Calculated properties

Crystal, Space group, Case, Method, Result
manganese cobalt aluminum silicide Mn4Co8AlSi3, "Pm-3m, No. 221", start: PBEsol, G0W0@PBEsol, lifetime of electrons at 2 eV by G0W0 from PBEsol 3.9 fs; inelastic mean free path of electrons at 2 eV by G0W0 from PBEsol 1.6 nm; lifetime of holes at 2 eV by G0W0 from PBEsol 5.3 fs; inelastic mean free path of holes at 2 eV by G0W0 from PBEsol 0.8 nm; inelastic mean free path of electrons at 5 eV by G0W0 from PBEsol 1.0 nm; ratio of majority to minority electrons' paths at 2 eV by G0W0 from PBEsol 7.0
lutetium manganese boride LuMn3B2, "P6/mmm, No. 191", -, G0W0@PBEsol, lifetime of electrons at 2 eV by G0W0 from PBEsol 3.6 fs; inelastic mean free path of electrons at 2 eV by G0W0 from PBEsol 1.2 nm; inelastic mean free path of electrons at 5 eV by G0W0 from PBEsol 0.6 nm; lifetime of holes at 2 eV by G0W0 from PBEsol 3.2 fs; inelastic mean free path of holes at 2 eV by G0W0 from PBEsol 0.5 nm; ratio of majority to minority electrons' paths at 2 eV by G0W0 from PBEsol 2.1
CsCl-type ZrCo, -, start: PBEsol, G0W0@PBEsol, lifetime of electrons at 2 eV by G0W0 from PBEsol 4.5 fs; inelastic mean free path of electrons at 2 eV by G0W0 from PBEsol 2.3 nm; lifetime of holes at 2 eV by G0W0 from PBEsol 4.1 fs; inelastic mean free path of holes at 2 eV by G0W0 from PBEsol 0.8 nm; inelastic mean free path of electrons at 5 eV by G0W0 from PBEsol 0.7 nm
intermetallic TiGa3, "I4/mmm, No. 139", start: PBEsol, G0W0@PBEsol, lifetime of electrons at 2 eV by G0W0 from PBEsol 5.7 fs; inelastic mean free path of electrons at 2 eV by G0W0 from PBEsol 1.9 nm; lifetime of holes at 2 eV by G0W0 from PBEsol 8.8 fs; inelastic mean free path of holes at 2 eV by G0W0 from PBEsol 5.8 nm; inelastic mean free path of electrons at 5 eV by G0W0 from PBEsol 1.0 nm
Fe2CoNi, Pmmm, -, G0W0@PBEsol, lifetime of electrons at 2 eV by G0W0 from PBEsol 2.1 fs; inelastic mean free path of electrons at 2 eV by G0W0 from PBEsol 1.4 nm; inelastic mean free path of electrons at 5 eV by G0W0 from PBEsol 1.3 nm; lifetime of holes at 2 eV by G0W0 from PBEsol 3.1 fs; inelastic mean free path of holes at 2 eV by G0W0 from PBEsol 0.6 nm; ratio of majority to minority electrons' paths at 2 eV by G0W0 from PBEsol 22.4
ScZr, P-6m2, start: PBEsol, G0W0@PBEsol, lifetime of electrons at 2 eV by G0W0 from PBEsol 3.1 fs; inelastic mean free path of electrons at 2 eV by G0W0 from PBEsol 0.8 nm; lifetime of holes at 2 eV by G0W0 from PBEsol 1.7 fs; inelastic mean free path of holes at 2 eV by G0W0 from PBEsol 0.6 nm; inelastic mean free path of electrons at 5 eV by G0W0 from PBEsol 0.3 nm
intermetallic Fe3Pt2, "I4/mmm, No. 139", -, G0W0@PBEsol, lifetime of electrons at 2 eV by G0W0 from PBEsol 1.9 fs; inelastic mean free path of electrons at 2 eV by G0W0 from PBEsol 0.9 nm; inelastic mean free path of electrons at 5 eV by G0W0 from PBEsol 1.3 nm; lifetime of holes at 2 eV by G0W0 from PBEsol 3.3 fs; inelastic mean free path of holes at 2 eV by G0W0 from PBEsol 0.9 nm; ratio of majority to minority electrons' paths at 2 eV by G0W0 from PBEsol 28.6
intermetallic Rh2MnPb, "Fm-3m, No. 225", -, G0W0@PBEsol, lifetime of electrons at 2 eV by G0W0 from PBEsol 4.0 fs; inelastic mean free path of electrons at 2 eV by G0W0 from PBEsol 1.9 nm; inelastic mean free path of electrons at 5 eV by G0W0 from PBEsol 1.0 nm; lifetime of holes at 2 eV by G0W0 from PBEsol 6.0 fs; inelastic mean free path of holes at 2 eV by G0W0 from PBEsol 1.1 nm; ratio of majority to minority electrons' paths at 2 eV by G0W0 from PBEsol 5.6